## amorphous phase of In-Ga-Zn-O with 3:1:1 cation stoichiometry, Ga atom (bonded to 5 O; 3.81 Å from the defect) at an O vacancy holding one H (charge -1; as H on metal; the missing O was bonded to 2 In and 2 Zn; nearest metals Ga at 1.6 Å, In at 1.6 Å, Zn at 2.1 Å, Ga at 3.2 Å and Zn at 3.4 Å)
LAK on r2SCAN geometries results
remark: such values missed their lab check; a learned potential made the glass; it may ionize in a larger cell; metals trap two of the electrons, and in HSE06 such forms are almost never as stable as charge +1
C_Q(⁷¹Ga): 13.4 MHz

## amorphous Ga2O3, Ga atom (bonded to 5 O; 2.69 Å from the defect) at an O vacancy (charge +2; the missing O was bonded to 3 Ga; nearest metals Ga at 2.2 Å, Ga at 2.3 Å, Ga at 2.7 Å, Ga at 3.3 Å and Ga at 3.8 Å)
LAK on r2SCAN geometries results
remark: such values missed their lab check; a learned potential made the glass
C_Q(⁷¹Ga): -7.7 MHz

## amorphous phase of In-Ga-Zn-O with 1:2:1 cation stoichiometry, Ga atom (bonded to 4 O; 2.86 Å from the defect) at interstitial H (charge -1; as a hydroxyl; nearest metals Ga at 2.3 Å, In at 2.5 Å, Ga at 2.6 Å, In at 2.8 Å and Ga at 2.9 Å)
LAK on r2SCAN geometries results
remark: such values missed their lab check; a learned potential made the glass; it may ionize in a larger cell; metals trap two of the electrons, and in HSE06 such forms are almost never as stable as charge +1; includes a lasting rearrangement of the glass
C_Q(⁷¹Ga): 18.1 MHz

## amorphous phase of In-Ga-Zn-O with 2:1:1 cation stoichiometry, Ga atom (bonded to 4 O; to 5 O without the defect; 2.50 Å from the defect) at an O vacancy (charge +2; the missing O was bonded to 2 Ga and 1 Zn; nearest metals Zn at 2.0 Å, Ga at 2.2 Å, Ga at 2.3 Å, Ga at 2.5 Å and Ga at 3.3 Å)
r²SCAN results
remark: such values missed their lab check; a learned potential made the glass
C_Q(⁷¹Ga): 23.9 MHz
asymmetry parameter η of the electric field gradient tensor: 0.32